Within r²SCAN, cubic MnV4Se8 in F-43m is found to have a stiffness coefficient c11 of 93.9 GPa, a stiffness coefficient c12 of 45.0 GPa and a stiffness coefficient c44 of 36.9 GPa.